At the r2SCAN level, the recoil ejection of SiF2 from the surface of initially bare Si(100), with buckled dimers (p(2×2)), then modified (added HF: 5.1 per nm²) (kick along the outward normal to the group SiF2 as a whole, which has 2 Si-Si bonds to the surface and whose Si lies 1.37 Å below the highest atom, 1.18 nm² cell at 0 K) (remark: this method missed its lab check on differences between elements' cohesive energies) shows a rigid separation energy of neutral SiF2 from the surface (no atoms relaxed) of 3.60 eV.